Computed values

CrPb<sub>2</sub> intermetallic (P6<sub>4</sub>22, No. 181); DFT-PBEsol; spin polarization around the Fermi energy -3.47 %; maximum spin magnetic moment on a single atom 3.787 μB
GaSi<sub>2</sub>HS (P3m1, No. 156); rev-vdW-DF2 (remark: without LO-TO splitting); top zone-centre optical mode 2098 cm^-1
NaZnP (sodium zinc phosphide) (P6<sub>3</sub>/mmc, No. 194); DFT-PBEsol; direction-averaged hole mass m<sub>h</sub> (harmonic mean) 0.202 m_e; Voigt–Reuss–Hill shear modulus 30.03 GPa; Young's modulus (Voigt–Reuss–Hill average) 73.61 GPa; single-crystal elastic constant C11 152.8 GPa; single-crystal elastic constant C12 51.36 GPa
Ga3PAs2 (I-4m2); DFT-r2SCAN; minimum optical phonon frequency ω<sub>min</sub> at the Γ point (imaginary modes negative) 76.65 cm^-1; average lattice thermal conductivity at 300 K 36.35 W m-1 K-1; phonon thermal conductivity perpendicular to the c-axis at 300 K 39.47 W m-1 K-1; lattice thermal conductivity (κ<sub>xx</sub> + κ<sub>yy</sub> + κ<sub>zz</sub>)/3 at 300 K with one isotope per element 37.19 W m-1 K-1
HfZr<sub>2</sub>Cu intermetallic (P4/mmm, No. 123), -0.8% biaxial strain parallel to (001); DFT-PBEsol; minimum optical phonon frequency ω<sub>min</sub> at the Γ point (imaginary modes negative) 93.76 cm^-1
GaIn<sub>4</sub>P<sub>4</sub>As (Imm2, No. 44), lattice fixed to that of In<sub>4</sub>GaP<sub>4</sub>Sb; DFT-r2SCAN; average nearest-neighbour interatomic distance 2.557 angstrom; average nearest-neighbor distance at the 4-coordinate As site 2.646 angstrom
LuOF (R-3m); DFT-r2SCAN; mean atomic volume 12 Å^3/atom
ordered AlAs<sub>0.6</sub>Sb<sub>0.4</sub> (R3m, No. 160); DFT-PBEsol (remark: doubtful); relative permittivity ε<sub>r</sub> (electronic contribution, averaged over directions) 10.74; n<sub>avg</sub> (long-wavelength limit, mean over directions) 3.278
SrMg<sub>4</sub>O<sub>5</sub> (strontium magnesium oxide) (C2/m, No. 12); DFT (LDA); direction-averaged hole mass m<sub>h</sub> (harmonic mean) 0.907 m_e
ZrTi<sub>4</sub>HfN<sub>6</sub> (zirconium titanium hafnium nitride) (P3m1, No. 156); DFT-r2SCAN; calculated density 7.334 g/cc; average nearest-neighbour interatomic distance 2.158 angstrom; cell length a 3.081 angstrom; lattice constant c 15.02 angstrom; average nearest-neighbor distance at the 6-coordinate Hf site 2.213 angstrom
Ru<sub>2</sub>Al<sub>3</sub> intermetallic (I4/mmm, No. 139); SevenNet-l3i5 (machine-learned potential); ΔH<sub>f</sub> -0.7 eV atom⁻¹
V<sub>3</sub>Ta<sub>2</sub>TiC<sub>6</sub> (vanadium tantalum titanium carbide) (P4mm, No. 99); HSE12; density of states N(E) averaged over approximately E<sub>F</sub> ± 0.4 eV 0.302 states/eV per atom
ZrTiPd<sub>2</sub>Si<sub>2</sub> (zirconium titanium palladium silicide) (P-4m2, No. 115); PBEsol+DMFT; largest persistent d-electron local moment in the paramagnet 0.044 μB; maximum short-time (τ = 0) d-shell moment 1.600 μB
SrMgZnGa2 (I-4m2), -0.75% biaxial strain in the (110) plane; rev-vdW-DF2; calculated VBM–CBM gap 0.0 eV
Cd<sub>4</sub>BeSe<sub>3</sub>Te<sub>2</sub> (Imm2, No. 44); PET-OMat-S (machine-learned potential); mean atomic volume 29 Å^3/atom
HfTi<sub>5</sub>CN<sub>5</sub> (P3m1, No. 156); SevenNet-0 (machine-learned potential); Voigt–Reuss–Hill shear modulus 132.0 GPa; Young's modulus (Voigt–Reuss–Hill average) 342.2 GPa; single-crystal elastic constant C11 440.8 GPa; single-crystal elastic constant C12 176.5 GPa; single-crystal elastic constant C13 218.2 GPa; single-crystal elastic constant C33 408.4 GPa
LiCa<sub>2</sub>AgF<sub>6</sub> (lithium calcium silver fluoride) (R3, No. 146); DFT-r2SCAN; ΔH<sub>f</sub> -3.3 eV atom⁻¹
ordered Al<sub>0.5</sub>In<sub>0.5</sub>N (P-4m2, No. 115); DFT-r2SCAN; shear sound speed (polycrystalline) 3.933 km s⁻¹; Debye temperature Θ<sub>D</sub> from the average sound velocity 558.4 K
SnGeBi<sub>2</sub>Se<sub>5</sub> (R3m, No. 160); optB86b-vdW; mean atomic volume 28 Å^3/atom
VNb<sub>2</sub> intermetallic (I4/mmm, No. 139); BEEF-vdW; minimum optical phonon frequency ω<sub>min</sub> at the Γ point (imaginary modes negative) 168.9 cm^-1
stannite-type SnZnAg<sub>2</sub>S<sub>4</sub>, +0.5% biaxial strain parallel to (110); PET-OMAD-S (machine-learned potential); total energy per atom referenced to zero strain 0.381 meV per atom; average of the two in-plane principal stresses (tension taken as positive) 0.525 GPa
PtCu<sub>2</sub>Al<sub>2</sub> intermetallic (Cm, No. 8); DFT-HSE06; density of states N(E) averaged over approximately E<sub>F</sub> ± 0.2 eV 0.215 states/eV per atom
Ir<sub>2</sub>Ni intermetallic (P-3m1, No. 164), uniaxial strain ∥ [11-20]: -1%; DFT-PBEsol; density of states N(E) averaged over approximately E<sub>F</sub> ± 0.2 eV 1.295 states/eV per atom; average Fermi velocity 3.902 10⁵ m/s; spin polarization around the Fermi energy -4.79 %; maximum spin magnetic moment on a single atom 0.086 μB; total energy per atom referenced to zero strain 2.133 meV per atom; σ (uniaxial, tension positive) -5.389 GPa
Co<sub>5</sub>Ge (cobalt germanide) (Amm2, No. 38); DFT-PBEsol (remark: doubtful: it relaxed to a cell whose proportions differ from the given one's by over 8%); density of states N(E) averaged over approximately E<sub>F</sub> ± 0.4 eV 1.206 states/eV per atom; spin polarization around the Fermi energy -51.98 %; frequency of the highest optical mode at Γ in the computed cell 310.8 cm^-1; maximum spin magnetic moment on a single atom 1.368 μB